DFT results

r²SCAN+rVV10 gives iridium replacing cobalt (Ir(Co)) in MoCoGa intermetallic [F-43m] (1/8 substitution) a calculated highest occupied to lowest unoccupied eigenvalue gap of 0.000 eV.
M08-SO predicts that AgCd2Cu3S4Si2Te4 [C2] has a calculated E_g of 2.93 eV.